{"formula": "C13H9NO2", "sg": "P21", "xc": "r2SCAN+rVV10", "shortest C–H distance [Å]": 1.08, "shortest C–O distance [Å]": 1.22, "shortest C–C bond length [Å]": 1.35, "shortest C–N distance [Å]": 1.36}
{"formula": "NiSc3I3", "sg": "P21/m", "xc": "r2SCAN+rVV10", "shortest Ni–Sc distance [Å]": 2.51, "shortest Sc–I distance [Å]": 2.96}